Computed values

Within r2SCAN meta-GGA, MgWRh$_{6}$ (No. 225) is found to have a shear modulus of elasticity of 136 GPa and a Young's modulus of elasticity of 347 GPa.